DFT results

compound  symmetry  system  theory  computed band gap [eV]
WHf2Se4Te2  P3m1  -  HSE06  0.00
GaLiNiCa  R3m  on the lattice of SrNiLiGa  r2SCAN  0.00